First-principles data

formula  space group  system  functional  remark  result
cubic yttria  -  manganese atom occupying an yttrium lattice site, Wyckoff 8a site, 6-fold coordinated by O, mean neighbour distance 2.28 Å  r2SCAN  -  manganese Bader net charge at a total defect charge of +1 1.99 e; manganese Bader net charge at a total defect charge of 0 1.79 e; manganese Bader net charge at a total defect charge of -1 1.50 e
tetragonal rutile SnO2  -  Mn(Sn) defect  r2SCAN  -  manganese Bader net charge at a total defect charge of 0 2.06 e
Mn_W–H_ad defect pair in a free-standing trigonal-prismatic (2H) WSe2 monolayer  -  -  HSE06  the same atoms are lower as another defect; such sites, shapes and spins missed their lab check  Bader charge of the Mn atom in charge state -2 1.08 e; shortest H–Se bond length, charge state -2 1.49 Å; vertical distance of H above the outermost atomic plane, charge -2 1.13 Å; Bader charge of the H atom in charge state -2 -0.11 e
anatase TiO2  I41/amd  Mn on Ti's site  r2SCAN  this charge state isn't settled  manganese Bader net charge at a total defect charge of +2 2.10 e
GeSi3  P-4m2, #115  Mn(Si) defect, an ordered alloy, on the 2g site with 2 Si + 2 Ge neighbours at a mean 2.38 Å  r2SCAN  may be far off, from a poor partition  manganese Bader net charge at a total defect charge of +1 0.49 e; manganese Bader net charge at a total defect charge of 0 0.54 e; manganese Bader net charge at a total defect charge of -1 0.58 e
2H-WS2  -  Mn(i) defect  r2SCAN+rVV10  -  manganese Bader net charge at a total defect charge of +2 1.33 e; manganese Bader net charge at a total defect charge of +1 1.17 e; manganese Bader net charge at a total defect charge of 0 0.88 e
zinc blende InAs  F-43m, #216  Mn(i) defect  r2SCAN+rVV10  -  manganese Bader net charge at a total defect charge of +2 0.93 e
tetragonal ZrO2  -  Mn(Zr) defect  r2SCAN  -  manganese Bader net charge at a total defect charge of +3 2.13 e; manganese Bader net charge at a total defect charge of +2 2.09 e; manganese Bader net charge at a total defect charge of +1 2.04 e; manganese Bader net charge at a total defect charge of 0 2.02 e; manganese Bader net charge at a total defect charge of -1 1.83 e; manganese Bader net charge at a total defect charge of -2 1.54 e